Calculated properties

Crystal, Symmetry, System, Theory, Result
CaLaY2Te4, P2/m, -, r2SCAN+rVV10, Im ε_inter at ħω = 3 eV 2.1; Im ε_inter at ħω = 5 eV 10
HfTi5Sn3, P63/mcm, 119Sn Mössbauer spectrum, r2SCAN, δ(Sn) relative to CaSnO3 or SnO2 1.58 mm/s